Calculated properties

Calculations on the recoil ejection of HfCl4 from the surface of rearranged form of bare monoclinic HfO2(001), then modified (O replaced by 2 Cl: 5.7 per nm²) (kick along the outward normal to the group HfCl4 as a whole with ligands that it shared with its neighbours, which has 2 Hf-O and 3 Cl-Hf bonds to the surface and whose Hf lies 2.26 Å below the highest atom, 1.06 nm² cell at 0 K) with r2SCAN molecular dynamics (remark: not checked against measurements; may be off, as the trajectory didn't conserve energy well) yield an estimated outward kinetic energy of the ejected HfCl$_{4}$ after a recoil of 6.713 eV of 0.39 eV.